Simulation summary

Within HSE06+SOC, n-type carriers in YCu2ScTe4 (space group P2/m, no. 10) is found to have a S at carrier concentration 1e+18 cm⁻³ and T = 900 K of -50 μV K⁻¹, a S at carrier concentration 1e+19 cm⁻³ and T = 900 K of -330 μV K⁻¹, a S at carrier concentration 1e+20 cm⁻³ and T = 900 K of -204 μV K⁻¹ and a S at carrier concentration 1e+21 cm⁻³ and T = 900 K of -132 μV K⁻¹.